DFT results

formula	system	theory	remark	result	experiment
amorphous indium gallium oxide with an atomic In:Ga ratio of 1:5	Ga atom (neighbours O at 1.84, 1.90, 1.91 and 2.18 Å; nearest metal Ga at 2.69 Å; 1.83 Å from the defect) with the most spin in its sphere at an O vacancy (charge +1; the missing O was bonded to 3 Ga; nearest metals Ga at 1.2 Å, Ga at 1.8 Å, Ga at 3.3 Å, Ga at 3.6 Å and Ga at 3.6 Å)	r²SCAN	not checked against measurements; a learned potential made the glass; this method's Ga and In couplings were 30 to 70% too small in two measured radicals; the isotropic part lacks core polarization; this form is never the stable one in HSE06	isotropic average Tr(A)/3 of the ⁶⁹Ga hyperfine tensor 1633 MHz; smallest-magnitude ⁶⁹Ga A-tensor principal value 1586 MHz; intermediate-magnitude principal value of the ⁶⁹Ga hyperfine tensor 1590 MHz; principal value of A(⁶⁹Ga) with the largest magnitude 1722 MHz	-
CsCl-type RuGa	-	PBEsol	-	lattice constant a 2.990 Å	a = 3.01 Å (CsCl type)